Compound	Space group	Case	Theory	Remark	Result
CaCrNbO5	#15	-	r2SCAN	-	maximum atom-resolved spin moment 2.730 Bohr magnetons
FeSe	-	two-dimensional structure, under an in-plane biaxial strain of +3%	r2SCAN	doubtful	work function φ 4.60 eV